Calculated properties

At the r2SCAN+rVV10 level, monoclinic BaK2NpS4 (P2/m) shows a minimum neptunium–sulfur bond distance d_min of 2.67 Å, a minimum barium–sulfur bond distance d_min of 3.07 Å and a minimum potassium–sulfur bond distance d_min of 3.12 Å.

According to DFT (r2SCAN), tetragonal AlFe6Si (P4/mmm) has a principal EFG component V_zz at the Al site of 0.02 ×10²¹ V/m² and a principal EFG component V_zz at the Si site of -0.03 ×10²¹ V/m².

According to DFT (r2SCAN), Sc11Mg9Zn4 (Cmmm) has a plasma energy of 2.47 eV, an rms electron group velocity at E_F of 2.51 ×10⁵ m/s, a ρλ of 22.3 ×10⁻¹⁶ Ω m², a plasma frequency along the direction where it is lowest of 1.96 eV, a maximum plasma energy ħω_p of 3.19 eV and a resistivity–mean free path product along the best axis of 14.1 ×10⁻¹⁶ Ω m².

According to hybrid DFT (HSE06), K2Pd2US4 (C2/m) has a calculated band gap of 0.3 eV.